Simulation summary

reconstruction of the clean β-phase Ga2O3 (010) face, decorated with 7.3 hydrogen adatoms per nm², reaction 1/2 H2(g) → H(surface), cell area 1.37 nm² by RPBE//r2SCAN+rVV10 (remark: not checked against measurements; a rebuilt layer, which a real surface needn't reach) → integral reaction energy at this coverage, averaged from zero coverage -0.34 eV, average ΔE of reaction over the coverage range from 2.9 per nm² to the present coverage -0.28 eV
initially bare β-Si3N4(10-10), after replacing 2.3 N per nm² by 3 F each, reaction N(surface) + 3/2 F2(g) → 3 F(surface) + 1/2 N2(g), 1.32 nm² cell by HSE06//r2SCAN+rVV10 (remark: not checked against measurements; a rebuilt layer, which a real surface needn't reach) → integral reaction energy at this coverage, averaged from zero coverage -14.81 eV
Si0.5Ge0.5(100)-(2×1) with one H on each dimer atom, after exchanging 0.8 H per nm² for F, reaction H(surface) + HF(g) → F(surface) + H2(g), cell area 1.23 nm² by HSE06//r2SCAN+rVV10 (remark: r2SCAN+rVV10 missed its lab check on metals; one random arrangement of the alloy) → integral reaction energy at this coverage, averaged from zero coverage -0.84 eV
Si(100)-(2×1), with one OH and one H on each dimer, and every OH on the same side of the row, after replacing 2.5 OH per nm² by Cl, reaction OH(surface) + HCl(g) → Cl(surface) + H2O(g), 1.18 nm² cell by RPBE//r2SCAN+rVV10 (remark: r2SCAN+rVV10 missed its lab check on metals) → integral reaction energy at this coverage, averaged from zero coverage -0.19 eV, average ΔE of reaction over the coverage range from 1.7 per nm² to the present coverage -0.17 eV
m-HfO2(001) with 7.6 bridging OH nm⁻², after F substitution of 1.9 OH nm⁻², reaction OH(surface) + 1/2 F2(g) → F(surface) + 1/2 O2(g) + 1/2 H2(g), cell area 1.05 nm² by r2SCAN+rVV10 (remark: not checked against measurements) → integral reaction energy at this coverage, averaged from zero coverage -0.79 eV
surface of amorphous InGaZnO4, initially clean, with HCl adsorbed at an areal density of 12.0 nm⁻², reaction HCl(g) → HCl(surface, split or whole), cell area 1.16 nm² by HSE06//r2SCAN+rVV10 (remark: not checked against measurements; a rebuilt layer, which a real surface needn't reach; one patch of a glass that a learned potential made) → integral reaction energy at this coverage, averaged from zero coverage -1.31 eV, average ΔE of reaction over the coverage range from 7.7 per nm² to the present coverage -0.94 eV
initially bare Cu(110), after adsorbing 1.4 S per nm², reaction 1/2 S2(g) → S(surface), 0.72 nm² cell by RPBE//r2SCAN+rVV10 (remark: r2SCAN+rVV10 missed its lab check) → integral reaction energy at this coverage, averaged from zero coverage -1.96 eV
hydroxylated rutile SnO2(110), with 4.7 terminal OH and 4.7 bridging OH per nm², after adsorbing 4.7 HCl per nm², reaction HCl(g) → HCl(surface, split or whole), cell area 1.29 nm² by r2SCAN+rVV10 (remark: not checked against measurements; sensitive to the slab's thickness) → integral reaction energy at this coverage, averaged from zero coverage -1.08 eV, average ΔE of reaction over the coverage range from 3.1 per nm² to the present coverage -1.06 eV